Task: estimate the TASK result for an O vacancy with 2 Al in place of 2 Hf beside it near the interface of amorphous HfO2 on amorphous In2O3 (0.0 Å into the amorphous HfO2 from interface 1) (remark: one site in one model; a metastable level in HSE06; the same calculation in HSE06 missed its lab check).
Answer: thermodynamic charge-state transition energy (+2/+1) measured from the valence band top of amorphous In2O3 0.83 eV